{"compound": "low-cristobalite SiO₂ (101) facet terminated by single silanols at 4.9/nm²", "system": "O atom (in C4H12NO3Si; bonded to H and O; donating an H bond to O) of the adsorbed product of the step O-SiMe2(NMe2)* + O3 → O-SiMe(NMe2)(CH2-OOOH)* (earlier: SiMe2(NMe2)2 binds at O-H and loses NMe2 as HNMe2), coverage 0.61 × 10¹⁴ cm⁻²", "method": "r²SCAN ΔSCF on r²SCAN+rVV10 geometries", "remark": "its lab check passed, but had no case like this; the product may have lower forms", "initial-state part of the O 1s shift (relative to the substrate's own line) [eV]": 1.64}
{"compound": "bare Si(100), with buckled dimers (p(2×2))", "system": "O atom (bonded to N) of intact adsorbed N2O, coverage 0.85 per nm²", "method": "r²SCAN ΔSCF on r²SCAN+rVV10 geometries", "remark": "not checked against measurements; at best metastable, as a reacted form is lower", "initial-state part of the O 1s shift (relative to O bonded to N in gaseous N2O) [eV]": -2.21}